Calculated properties

According to PBE+U, tetragonal Rb2CoZnF6 [P4/mmm] has a volume per atom of 14.7 Å^3/atom.

According to LDA, orthorhombic MgCoO2 [Pmmm] (-1% biaxial strain parallel to (100)) (remark: doubtful) has a density of states within about 0.4 eV of the Fermi energy of 0.780 states/eV per atom.

According to HSE06@PBE, orthorhombic ZrSi2O6 [C222] (lattice parameters set to GeSi2O6 values) has a computed minimum direct band gap of 6.480 eV.

According to LDA, B20 NiSi (+1.6% biaxial strain in (001), no Poisson relaxation) has a density of states within about 0.2 eV of the Fermi energy of 0.329 states/eV per atom, an energy difference ΔE with respect to the unstrained lattice of 7.525 meV per atom and an average in-plane stress (tensile positive) of 6.569 GPa.